Q: What does MACE-MPA-0 (machine-learned potential) give for a NbMn4P2(1 0 0) slab (P4_2/mnm) (16.7 Å film)?
A: The γ_surf is 1.95 J m-2.

Task: estimate the PET-OMat-S (machine-learned potential) result for Co3Cu4 (I4mm).
Answer: volume per atom 11.4 Å3/atom

Task: estimate the HSE06 result for an YMnFeSi2(1 0 0) slab (I-4m2) (3.8 Å film).
Answer: calculated band gap Eg 0.00 eV

Q: What does vdW-DF give for WPt6Ni (P4/mmm)?
A: The DOS within ~0.4 eV of EF is 1.105 states/eV per atom, the near-EF spin polarization is -18.76 % and the maximum local spin moment is 0.510 Bohr magnetons.

Task: estimate the r2SCAN+D4 result for AgBi2S3F (P2_1/m) (remark: doubtful: it includes the strain energy of another functional's geometry).
Answer: formation enthalpy -0.81 eV/atom

Task: estimate the HSE06 result for a Zr3NbC2N2(11-20) slab (R-3m) (8.1 Å film).
Answer: calculated band gap Eg 0.00 eV

Task: estimate the r²SCAN result for a neutral vacant Zn site in NiAu2Zn (P4/mmm) (32-atom cell, from the pure elements).
Answer: defect formation enthalpy ΔHf 1.25 eV

Q: What does r²SCAN give for NiSbAs (Pmn21)?
A: The formation enthalpy is -0.23 eV/atom.